First-principles data

Formula; Space group; System; Functional; Remark; Result; experiment
Rh3Zn; P6_3/mmc; neutral zinc vacancy (V_{Zn}), 24-atom cell; r²SCAN; -; "mean outward NN displacement Δr around the defect -0.042 Å; maximum change in position of a host atom 0.059 Å"; -
cobalt phosphosulfide (CoPS); P2_1/c; (010) face, 10.7 Å film; r²SCAN; -; EA 4.8 eV; -
CrZrCN; R3m; -; LDA; not the ground state; total magnetic moment per atom 0.5 μB/atom; -
Hf2AsP(11-20); P6_3/mmc; 3.7 Å film; PET-MAD-S 1.6 (machine-learned potential); -; E_surf 1.6 J/m²; -
SrNi4O8; R-3m; Sn substituting for Ni (site 1 of 2), 1 in 8; PBEsol+DMFT; -; "largest paramagnetic-state d-shell local moment at long times 1.519 μ_B; highest instantaneous on-site magnetic moment of the d electrons 1.685 μ_B"; -
TaAlN2(11-20); P3m1; 4.7 Å film; TASK; -; ionization energy 2.6 eV; -
Li2MgMnF6; R3; platinum incorporated on the lithium sublattice (Pt_{Li}) (site 1 of 2), 1 in 8; GGA-PBEsol; -; "total spin magnetic moment of the cell 21 μ_B; largest local magnetic moment (spin contribution) 4.309 μ_B"; -
In2Ga2N3As; P3m1; -; GGA-PBEsol; -; density of states within about 0.4 eV of the Fermi energy 0.077 states/eV per atom; -
Zn15In; P-6m2; tin incorporated on the zinc sublattice (Sn_{Zn}) (site 3 of 5), 1 in 45; r²SCAN; -; "unit-cell edge length a 5.253 Å; unit-cell parameter c 10.52 Å; average distance from the dopant site to its 12 nearest neighbors 2.921 Å; relative change in volume per atom 2.118 %"; -
Sc4RhPd3; P4/mmm; (110) surface, 6.8 Å film; LDA; doubtful: it includes the strain energy of another functional's geometry; E_surf 1.6 J/m²; -
Zr4NiCu; P4/mcc; -; PET-OMat-S (machine-learned potential); -; volume 19 Å^3/atom; -
YAu6Al; C2/m; -; GGA-PBEsol; -; "unit-cell edge length a 9.228 Å; b-axis length 4.302 Å; unit-cell parameter c 7.857 Å"; -
Bi2PoSe2; R3m; sheet, 3 layers; vdW-DF-C09; doubtful; EA 6.1 eV; -
rubidium (Rb); I4/mmm; (001) face, 5.3 Å film; r²SCAN+SOC; -; electron work function 1.9 eV; Rb (phase not stated): work function 2.16 eV (average of many determinations)
TiV4Pt5(110); P4/mmm; 5.7 Å film; GGA-PBEsol; -; E_surf 2.8 J/m²; -
CoNi3GeSi3; R3; aluminum incorporated on the germanium sublattice (Al_{Ge}), 1 in 4; GGA-PBEsol; -; ΔE_sub -1.4 eV; -
TaMo3Se8; Imm2; bismuth incorporated on the molybdenum sublattice (Bi_{Mo}) (site 2 of 2), 1 in 6; r²SCAN+D3(BJ); -; ΔE_sub 4.8 eV; -
Lu2PbCl2; R-3m; 2D form, 3 layers; r²SCAN+D3(BJ); -; electron work function 3.4 eV; -
Ca2Au2Mg3ZnGa2; C2; -; GGA-PBEsol; -; "transverse elastic wave velocity in the polycrystal 2.317 km s⁻¹; Debye temperature from elastic wave velocities 280.6 K"; -
Hg3Zn5S5Se3; P3m1; neutral selenium vacancy (V_{Se}) (next to 4 Zn), 48-atom cell; HSE; -; "computed largest energy gap near the Fermi level 0.859 eV; computed energy gap between occupied and unoccupied states 0.859 eV"; -
gamma′-Pt3Al; -; -; PBEsol+SOC; -; density of states within about 0.4 eV of the Fermi energy 0.614 states/eV per atom; -
W3Mo2S6Se4; Cm; 2D form, 1 layer; r²SCAN+D3(BJ); -; energy of cleavage 0.5 J/m²; -
La8Ge3Se5; R-3m; neutral Ge vacancy, 32-atom cell; GGA-PBEsol; -; density of states within about 0.4 eV of the Fermi energy 0.487 states/eV per atom; -
Sr2PtNiO6; R-3; (11-20) surface, 8.3 Å film; r²SCAN; -; "mean distance to the closest neighbouring atom 2.000 Å; film thickness measured between the outermost atomic centers 7.913 Å; smallest interatomic separation 1.737 Å"; -
HfZrPtS6; P3m1; phosphorus incorporated on the sulfur sublattice (P_{S}) (site 5 of 6), 1 in 24; r²SCAN+rVV10; -; "total spin magnetic moment of the cell 1 μ_B; largest local magnetic moment (spin contribution) 0.272 μ_B"; -
indium(III) sulfide (In2S3); Cm; 2D form, 2 layers; r²SCAN+D3(BJ); doubtful; mh* (harmonic average over directions) 2.385 mₑ; -
angelellite (Fe4As2O11); P-1; Sn substituting for Fe (site 2 of 2), 1 in 8; GGA-PBEsol; not the ground state; ΔE_sub -1.4 eV; -
Ca5Mg4Y(101); P4/mmm; 7.6 Å film; HSE12s; doubtful: it includes the strain energy of another functional's geometry; E_surf 0.7 J/m²; -
Ti3Ta3C4Si2; P-3m1; neutral carbon vacancy (V_{C}) (site 2 of 2), 48-atom cell; PBEsol+DMFT; -; "largest paramagnetic-state d-shell local moment at long times 0.132 μ_B; highest instantaneous on-site magnetic moment of the d electrons 1.591 μ_B"; -
LaMn2BSi2; P4/mmm; gallium incorporated on the boron sublattice (Ga_{B}), 1 in 4; r²SCAN+rVV10; -; "density of states within about 0.4 eV of the Fermi energy 0.394 states/eV per atom; spin polarization near EF -22.13 %; total spin magnetic moment of the cell 21.68 μ_B; largest local magnetic moment (spin contribution) 2.983 μ_B"; -
Na2SrO2(11-20); P-3m1; 7.5 Å film; HSE; -; computed direct band gap 3.036 eV; -
Fe2Co2Ge; -; (0001)-oriented film, about 12 Å thick (on the ordered crystal's own axes), with Ru for the outermost Fe; HSE; -; total magnetic moment per atom 1.7 μB/atom; -